Q: What does RPBE on rescaled r2SCAN geometries give for one Ar atom captured by the Al monovacancy in NiAl in Pm-3m (Ar coordination: 8 Ni + 6 Al) (remark: not checked against measurements; the small cell strains the interstitial, raising its energy; the lone vacancy reconstructs, with one Ni atom moved from its own site to a site of Al)?
A: The binding energy of interstitial Ar to the vacancy (positive if they attract, without zero-point energy) is 5.19 eV and the binding energy of interstitial Ar to the vacancy (positive if they attract, with zero-point energy from r2SCAN) is 5.21 eV.

Task: estimate the PBEsol on rescaled r2SCAN geometries result for Ar trapped at a vacancy in Mo in Im-3m (Ar next to 14 Mo) (remark: not checked against measurements).
Answer: binding energy of interstitial Ar to the vacancy (positive if they attract, without zero-point energy) 7.41 eV and binding energy of interstitial Ar to the vacancy (positive if they attract, with zero-point energy from r2SCAN) 7.46 eV